rhombohedral lanthanum aluminium oxide (space group R-3c, No. 167), hydrogen interstitial complexed with aluminum-site magnesium, charge 0, C1 symmetry, atom: the defect's Mg, with 1 H and 6 O as neighbours
functional: r²SCAN
remark: may depend on the cell's size and k-points
Einstein wavenumber ν̃_E in the stiffest direction with the remaining atoms held fixed: 483 cm⁻¹
Einstein-oscillator wavenumber ν̃_E for one atom vibrating along its second-stiffest axis in an otherwise rigid lattice: 434 cm⁻¹
ν̃_E (softest axis, all other atoms fixed): 418 cm⁻¹

Al–N bond scission in AlCl₂(H₂O)-NHAl(OH)₂(H₂O), a molecular model of AlN, via acidic hydrolysis with H₃O⁺ in water, 3 more waters included explicitly, 1 mol dm⁻³ etchant, proceeds by hydrolysis
functional: r2SCAN-D4/SMD//B3LYP-D4
remark: this method missed its lab check; includes the metal's uptake of water; the metal may hold too few waters; forms with a further bridge, which can be much lower, were left out
Gibbs free energy of the reactant complex relative to the separated reactants at 25 °C: -21.5 kJ/mol
free energy change from the separate reactants to the Al-N bond-breaking transition state at 25 °C: 24.0 kJ/mol
Gibbs free energy of the product complex relative to the separated reactants at 25 °C: -89.8 kJ/mol

m-hafnium(IV) oxide, hafnium-site zirconium complexed with hafnium-site aluminum, charge 0, spin 1/2, about C1 symmetry, nucleus: Al with 6 O at 1.85 to 2.12 Å, part of the defect, 2.12 Å from the atom with the most spin
functional: DD-PBE0 on HSE06 geometries
remark: a lower, rearranged state exists
²⁷Al nuclear quadrupole coupling constant (NQCC): 6.48 MHz
N↑ − N↓ in the atom's Voronoi cell: -0.007 electrons

OH⁻ attack on the Si-O bond of Si(OH)₃-OH in water, A-type (associative) path, +1 explicit H2O, 1 M etchant
functional: ωB97M-V/C-PCM//B3LYP-D4
remark: this method missed its lab check; the change with temperature is unreliable; with so few waters the barrier may be far off
log10(k_Eyring/s⁻¹) per bond at 80 °C with 1 mol/L etchant: 6.4